Formula  Space group  Theory  on-site magnetic moment m_Mo [Bohr magnetons]
Cl6LiMoNa2  R3, no. 146  r2SCAN+U  2.17